Calculated properties

When ThBaRb2Te4 (P2/m, No. 10) is calculated with DFT-r2SCAN, the direction-averaged hole mass m_h (harmonic mean) is 0.616 m_0. When Zn3Ca2O5 (R-3m, No. 166) is calculated with BLYP (remark: doubtful), the direction-averaged hole mass m_h (harmonic mean) is 0.949 m_0.